Task: estimate the DFT-HSE06 result for Ge6AsTe6Br3 [R3m] (carriers: electrons).
Answer: minimum direct CB1–CB2 splitting near the CBM (HSE06, up to 5 eV) 0.02 eV